First-principles data

| Compound | System | Method | Remark | NQCC C_Q for ¹⁷O [MHz] | Quadrupolar asymmetry parameter ηQ |
|---|---|---|---|---|---|
| amorphous InGaZnO4 of low density (5.24 g/cm³) | O atom (bonded to 1 In, 1 Ga and 2 Zn; 3.59 Å from the defect) at interstitial H (charge +1; as a hydroxyl; nearest metals Ga at 2.4 Å, Zn at 2.7 Å, Zn at 2.9 Å, Zn at 2.9 Å and Ga at 3.1 Å) | DFT-r2SCAN | such values missed their lab check; a learned potential made the glass; the sign means little, as η is near 1 | 3.58 | 0.90 |